Calculated properties

[r²SCAN ΔSCF on r²SCAN+rVV10 geometries] pristine iridium (111) substrate, surface Ir atom (bonded to H and 9 Ir, and to N of the adsorbate; 0.3 Å above the adsorbate-free surface's top heavy atom) beside the adsorbed product of the step NH2* → NH* + H* (earlier: NH2 is adsorbed alone), coverage 0.98 per nm² (remark: the product may have lower forms): binding energy of the Ir 4f7/2 photoemission line (zero at the Fermi level, calibrated using one measured line) = 60.88 eV, Ir 4f7/2 binding energy shift relative to the substrate peak = 0.07 eV, initial-state contribution to the Ir 4f7/2 core-level shift relative to the substrate peak = -0.17 eV, Ir 4f7/2 core-level shift from the substrate line (final-state part only) = 0.24 eV